## rhombohedral MgTiO3(10-14)/cubic Lu2O3(110) interface
r2SCAN+rVV10 results
work of separation W_sep: 1.67 J/m²
shortest interatomic distance across the interface: 1.87 Å
interfacial dipole shift: 1.52 eV